Computed values

At the MACE-MPA-0 (machine-learned potential) level, LiAuO [Fddd] shows a volume of 13 Å^3/atom. At the rSCAN level, a sheet of In2GaTe3 shows an E_vac − E_VBM of 5.6 eV.